Computed values

We ran r²SCAN on CaCoGa5 (P4/mmm) and found that its nearest-neighbour Co–Ga distance is 2.46 Å and its nearest-neighbour Ca–Ga distance is 2.97 Å. When CaBi2ZrO6 (R3) is calculated with r²SCAN, the compression modulus is 67 GPa. When MnNiIr6 (P4/mmm) is calculated with r²SCAN, the total magnetic moment per atom is 0.00 Bohr magnetons per atom. When Sr5Ir6O18 (Im-3, #204) is calculated with r²SCAN, the Drude plasma energy ħΩ_p is 0.87 eV, the root mean square (RMS) electron velocity on the Fermi surface is 1.02 ×10⁵ m/s and the λ × ρ0 is 69.1 ×10⁻¹⁶ Ω m². We ran r²SCAN on Y3Mg3Ir2Ag (P-62m, #189) and found that its avg. Bader vol. (Y) is 16.4 Å³, its avg. Bader vol. (Mg) is 7.5 Å³, its avg. Bader vol. (Ir) is 39.2 Å³ and its avg. Bader vol. (Ag) is 41.1 Å³. When Sr2CaPdPt6B2 (R-3m, #166) is calculated with r²SCAN, the interband ε2 at 0.5 eV is 46, the interband ε2 at 0.75 eV is 41, the interband ε2 at 1 eV is 41, the interband ε2 at 1.25 eV is 36, the interband ε2 at 1.5 eV is 37 and the interband ε2 at 2 eV is 15. When La2NiGa7 (P-4m2, #115) is calculated with r²SCAN, the real dielectric function ε1(633 nm) is -6.2 and the ε2 at 633 nm is 27. We ran r2SCAN+rVV10 on Sn6P2Se3S (C2/m) and found that its nearest-neighbour Sn–P distance is 2.79 Å, its nearest-neighbour Sn–S distance is 2.85 Å and its nearest-neighbour Sn–Se distance is 2.87 Å. We ran r²SCAN on CaMg(TeO3)2 (C2/c) and found that its V/N is 16.5 A^3/atom. We ran r²SCAN on Hf3ZrIr12 (P4/mmm, #123) and found that its 400–700 nm absorption cross section per volume of a sphere in water in the small-particle limit is 10 μm²/μm³ and its 700–1350 nm absorption cross section per volume of a sphere in water in the small-particle limit is 5.1 μm²/μm³. We ran r²SCAN on Cu2NiSi (P4/mmm, #123) and found that its average net Bader charge per Cu atom is 0.00 e, its average net Bader charge per Ni atom is -0.18 e and its average net Bader charge per Si atom is 0.18 e. We ran r2SCAN+rVV10 on SrCuPuSe3 (Cmcm) and found that its magnitude of the spin contribution to the plutonium magnetic moment in the presence of SOC is 4.60 Bohr magnetons and its net spin moment with SOC is 4.84 μB per formula unit. When CaNi3(P2O7)2 (P2_1/c, #14) is calculated with HSE06, the calculated direct band gap is 5.59 eV. We ran r2SCAN+rVV10 on C11H16Cl2CuN4 (P-1, #2) and found that its elastic stiffness constant C44 is 13.5 GPa, its elastic stiffness constant C55 is 6.4 GPa, its elastic stiffness constant C66 is 6.3 GPa, its elastic stiffness constant C14 is -3.4 GPa, its elastic stiffness constant C15 is 2.4 GPa and its elastic stiffness constant C16 is -3.2 GPa. We ran r²SCAN on Zr5InGa2 (I4/mcm, #140) and found that its formation enthalpy is -0.49 eV atom⁻¹. We ran r²SCAN on BaNi2Ga2 (Fddd) and found that its 5p-projected electron count per Ba site in the occupied bands is 5.9, its DOS-weighted average of E − EF over occupied Ba 5p states is -13.55 eV, its 3d-projected electron count per Ni site in the occupied bands is 8.9, its DOS-weighted average of E − EF over occupied Ni 3d states is -1.87 eV, its 4s-projected electron count per Ga site in the occupied bands is 1.5 and its DOS-weighted average of E − EF over occupied Ga 4s states is -6.42 eV.